We ran GGA-PBEsol on Zr3PdPtNiAl3 (space group P-6) and found that its DOS within ~0.4 eV of EF is 0.496 states/eV per atom.

When the point defect Vac_Fe (q = 0) (site 2 of 4) in Fe7Ni (space group R-3m) (simulation box of 32 atoms) is calculated with r²SCAN, the DOS within ~0.4 eV of EF is 0.571 states/eV per atom, the spin polarization near EF is -54.04 %, the net magnetic moment of the simulation cell (spin only) is 77.25 Bohr magnetons and the largest on-site spin moment is 3.070 Bohr magnetons.

When the point defect Vac_Mg (q = 0) (site 1 of 2) in Mg4Pt5Cu (space group P4/mmm) (simulation box of 40 atoms) is calculated with r²SCAN (remark: doubtful), the DOS within ~0.4 eV of EF is 0.274 states/eV per atom.

We ran r2SCAN+SOC on a neutral Si interstitial in TaSi2C3 (space group Cm) (36-atom cell) and found that its DOS within ~0.4 eV of EF is 0.167 states/eV per atom.

We ran BEEF-vdW on the point defect Pt_Au (9-fold site) in Sr3Mg4Au4 (space group Immm) (1 out of 12) and found that its DOS within ~0.4 eV of EF is 0.479 states/eV per atom.

When a neutral Rh-on-Ga antisite in RhPt2Ga2 (space group P-3m1) (45-atom cell) is calculated with r2SCAN+SOC, the DOS within ~0.4 eV of EF is 0.370 states/eV per atom.

We ran r2SCAN+SOC on SnSi3CGe3 (space group R3m) and found that its DOS within ~0.4 eV of EF is 0.033 states/eV per atom.

When a neutral Ti-on-W antisite in HfTiWGe6 (space group P2) (36-atom cell) is calculated with GGA-PBEsol, the DOS within ~0.4 eV of EF is 0.323 states/eV per atom.

We ran HSE on the point defect Rh_Al (q = 0) (site 2 of 3) in MgRh4Al3 (space group P4/mmm) (simulation box of 32 atoms) and found that its DOS within ~0.4 eV of EF is 0.230 states/eV per atom.

We ran rVV10 on the point defect P_Se (site 7 of 7) in Pt3ZrTeSe7 (space group P3m1) (1 out of 21) (remark: doubtful: the average over energy may be far from the value at the Fermi level itself, and can even change the other way) and found that its DOS within ~0.4 eV of EF is 0.252 states/eV per atom.

When Ge substituting for Al (site 1 of 3) in Ru2Ni3PtAl6 (space group P4/mmm) (16.7% Ge) is calculated with r²SCAN, the DOS within ~0.4 eV of EF is 0.399 states/eV per atom.

When CoPt3Ni2 (space group Cmmm) is calculated with PBEsol+SOC, the DOS within ~0.4 eV of EF is 1.373 states/eV per atom, the largest on-site spin moment is 1.847 Bohr magnetons and the maximum magnitude of the site-projected orbital moment is 0.087 Bohr magnetons.

We ran HSE on the point defect As_P (site 4 of 4) in Zr7P4 (space group P-1) (1 out of 16) and found that its DOS within ~0.4 eV of EF is 0.465 states/eV per atom.

When Nb-site vanadium (site 3 of 6) in HfNb6MoN8 (space group Pmm2) (1 out of 12) is calculated with GGA-PBEsol, the DOS within ~0.4 eV of EF is 0.290 states/eV per atom.

When a neutral Zn-on-La antisite in La2Zn4GaAl3 (space group P-4m2) (30-atom cell) is calculated with BEEF-vdW, the DOS within ~0.4 eV of EF is 0.354 states/eV per atom.

We ran HSE on Si substituting for Ga in Ba2Pt3Ga (space group Pmm2) (1 in 4) and found that its DOS within ~0.4 eV of EF is 0.362 states/eV per atom.

We ran AM05 on Ag4BiSb (space group F-43m) (remark: doubtful) and found that its DOS within ~0.4 eV of EF is 0.406 states/eV per atom.

We ran SOGGA on the point defect Pd_Ni (site 1 of 4) in Ni9In2Sn (space group P4/mmm) (1 out of 36) and found that its DOS within ~0.4 eV of EF is 1.130 states/eV per atom, its spin polarization near EF is -20.63 %, its net magnetic moment of the simulation cell (spin only) is 5.766 Bohr magnetons and its largest on-site spin moment is 0.231 Bohr magnetons.

We ran GGA-PBEsol on Ca3CoIn3Sn2 (space group P-62m) and found that its DOS within ~0.4 eV of EF is 0.498 states/eV per atom.

When Cu6BiPS8 (space group F-43m) is calculated with LDA, the DOS within ~0.4 eV of EF is 0.367 states/eV per atom.

When the point defect Pb_In (9-fold site) in La5In3O (space group Fmmm) (1 out of 12) is calculated with r²SCAN, the DOS within ~0.4 eV of EF is 0.845 states/eV per atom.

We ran optB88-vdW on RhAl5 (space group I4/mcm) and found that its DOS within ~0.4 eV of EF is 0.324 states/eV per atom.

When the point defect Vac_Co (q = 0) (site 3 of 3) in MoCo5PtAl (space group Amm2) (simulation box of 32 atoms) is calculated with r²SCAN (remark: doubtful), the DOS within ~0.4 eV of EF is 0.942 states/eV per atom, the spin polarization near EF is -35.21 %, the net magnetic moment of the simulation cell (spin only) is 19.39 Bohr magnetons and the largest on-site spin moment is 1.474 Bohr magnetons.

When Y substituting for Sr in Sr2Cu3InSn4 (space group C222) (1 in 6) is calculated with GGA-PBEsol, the DOS within ~0.4 eV of EF is 0.297 states/eV per atom.